HSE06 on r²SCAN geometries predicts that InAs (F-43m) with Te on 6.25% of the As sites (1.1×10²¹ cm⁻³) (periodic array of neutral dopants, at the undoped r2SCAN+rVV10 lattice, no spin-orbit coupling) (remark: not checked against measurements) has a dopant scattering strength for electrons 1.19 eV from the band edge at scattering vector 1.03 Å⁻¹, as rms matrix element times cell volume of 16 eV Å³.